Computed values

Task: estimate the LDA result for WSO6 in R-3 (remark: doubtful: the cell and its end members may not have kept one structure).
Answer: ΔH_mix relative to WO3 (R-3c) and SO3 (R-3c) -71.34 meV/atom